{"formula": "ordered W0.5Mo0.5Se2", "sg": "Pm, No. 6", "case": "carriers: electrons", "xc": "a model fitted to full electron-phonon transport (PBEsol, on bands fitted to HSE06's, with spin-orbit coupling)", "n-type PF_max (averaged over directions, model fitted to full electron-phonon matrix elements) [μW/(cm K²)]": 75}